Calculated properties

As measured, In0.5Ga1.5O3 (alloy) has a band gap of 4.55 eV (film). With HSE06, we obtain for ordered In0.5Ga1.5O3 (Cm) a calculated bandgap energy of 3.35 eV. Calculations on Nd2O2(SO4) (C2/c) with r²SCAN+rVV10 yield a G of 51 GPa and a Young's modulus of 134 GPa. With r2SCAN, we obtain for La4NiI3 (P-6m2) a volume of 32.0 Å3/atom. Calculations on RbB4N4 (P-6m2) with r²SCAN+rVV10 yield a plasma energy (minimum over polarisation directions) of 0.24 eV, an intermediate-to-maximum principal plasma frequency ratio of 1, a solar absorptance of a flat surface of 56 %, a light transmittance τv of a layer of thickness 10 nm under daylight illumination of 97 %, a quasi-static Q_LSPR (−ε1/ε2) at 1550 nm of 0.00 and a R(1550 nm) of 79 %. Calculations on the (11-24) surface plane of ZnSi2 (P63/mmc) with r²SCAN+D4 yield a surface energy γ of 0.75 J/m². Calculations on the (001) surface of NaBa3O2 (Pmmn) with r2SCAN yield a surface energy γ of 0.14 J/m². Calculations on Y3P2Te (P-3m1) with r²SCAN+rVV10 yield a volume of 24.6 Å3/atom. Calculations on La5CuGeS4 (R3m) with r2SCAN yield a spectral bandwidth of optical hyperbolicity of 0.00 eV, a chroma of 3, a CIELAB L* of 61, an a* of 3, a b* color value (+ yellow, − blue) of 2 and a plasma energy (minimum over polarisation directions) of 2.28 eV.